DFT results

Formula & Space group & Theory & Energy of mixing from CsAu and KAu in the Pm-3m structure [meV/atom] \\
\hline
ordered Cs0.75K0.25Au & Im-3m & MS2 & 17.33 \\